AuAl (space group Cmcm) / r2SCAN+SOC / density of electronic states g(E) within roughly 0.4 eV on either side of the Fermi level 0.242 states/eV per atom